DFT results

compound; space group; system; method; remark; surface energy [J/m²]
Th2Si3; Imm2; (015) surface; r2SCAN; -; 1.08
tetragonal HfVGe; I4/mmm; (112) surface plane; PBEsol; -; 2.15
orthorhombic NbSi; Pnma; (110) surface plane; r2SCAN; -; 1.67
fluorite protactinium(IV) oxide; -; (110) surface plane; r2SCAN; -; 1.38
tetragonal K2BaF4; I41/amd; (001) surface plane; r2SCAN; may be polar; 0.77
hexagonal caesium magnesium chloride; P63/mmc; (11-20) surface plane; r2SCAN+rVV10; -; 0.28
tetragonal Zr2Ir; I4/mcm; (211) surface plane; r2SCAN; -; 1.89
tetragonal CuZnTe2; I-42d; (110) surface plane; r2SCAN+rVV10; -; 0.53
HfCoGe; Pnma; (210) surface; r2SCAN; -; 1.96
hexagonal MnFeAl; P63/mmc; (11-20) surface plane; r2SCAN; perhaps lowered by a distortion; 1.92
orthorhombic lithium cyanide; Pnma; (110) surface plane; r2SCAN; -; 0.21
Mg2BN2Br; C2/c; (11-1) surface; r2SCAN; -; 0.64
tetragonal Mn2Ga5; P4/mbm; (100) surface plane; r2SCAN; -; 1.03
L12 Fe3Ni; -; (110) surface plane; r2SCAN; -; 2.38
orthorhombic K2NaAlAs2; Ibam; (010) surface plane; r2SCAN; -; 0.19
monoclinic Te3Se; C2/m; (112) surface plane; r2SCAN+rVV10; perhaps lowered by a distortion; 0.26